DFT results

Ni3InN (Pm-3m), (210) surface, no spin
functional: r2SCAN+rVV10
work function: 4.7 eV